Simulation summary

revTPSS gives MgScAl6 (space group P4/mmm, #123) (ε_biax = +1% in the (001) plane) an electronic density of states near the Fermi level (within about 0.2 eV) of 0.426 states/eV per atom and an average in-plane stress (tensile positive) of 1.667 GPa.
WC gives Ru7Co (space group Fm-3m) (+1.6% biaxial strain in the (001) plane, other dimensions held) an electronic density of states near the Fermi level (within about 0.2 eV) of 1.129 states/eV per atom.
HSE gives Fe4Cd3Ge (space group P4/mmm, #123) (keeping the Fe4Al3Ge lattice) an electronic density of states near the Fermi level (within about 0.2 eV) of 0.234 states/eV per atom, a spin polarization around the Fermi energy of -19.65 % and a maximum site-projected spin moment of 2.980 μ_B.
GGA-PBEsol gives CoNi5Si3 (space group I-4m2, #119) an electronic density of states near the Fermi level (within about 0.2 eV) of 0.437 states/eV per atom, a Hill-averaged shear modulus GH of 61.12 GPa, an E_VRH of 165.7 GPa, an elastic stiffness constant C11 of 288.6 GPa, an elastic stiffness constant C12 of 139.3 GPa and an elastic stiffness constant C13 of 145.1 GPa.
GGA-PBEsol predicts that V5Ga4 (space group I4/mmm, #139) (keeping the V5Al4 lattice) has an electronic density of states near the Fermi level (within about 0.2 eV) of 0.533 states/eV per atom.
r2SCAN-L gives ZnGa3 (space group Cmmm, #65) an electronic density of states near the Fermi level (within about 0.2 eV) of 0.325 states/eV per atom and a mean Fermi speed of 12.73 10⁵ m/s.
v2-sregTM predicts that Ta4Re (space group I4/m, #87) has an electronic density of states near the Fermi level (within about 0.2 eV) of 0.801 states/eV per atom.
WC gives TiFePtNi (space group P4mm) an electronic density of states near the Fermi level (within about 0.2 eV) of 0.852 states/eV per atom, a mean Fermi speed of 2.885 10⁵ m/s, a spin polarization around the Fermi energy of -65.43 % and a maximum site-projected spin moment of 2.739 μ_B.
r2SCAN+D3(BJ) predicts that TaS2 (space group R-3m) (at 0.5 GPa) has an electronic density of states near the Fermi level (within about 0.2 eV) of 0.502 states/eV per atom.
AM05 predicts that BaIrGe (space group P4/nmm, #129) has an electronic density of states near the Fermi level (within about 0.2 eV) of 0.689 states/eV per atom.
r²SCAN gives Au6InSn (space group P-6m2) an electronic density of states near the Fermi level (within about 0.2 eV) of 0.322 states/eV per atom.
r²SCAN gives Mo3MnAl2C2 (space group P3m1) an electronic density of states near the Fermi level (within about 0.2 eV) of 0.457 states/eV per atom, a spin polarization around the Fermi energy of -17.73 % and a maximum site-projected spin moment of 2.585 μ_B.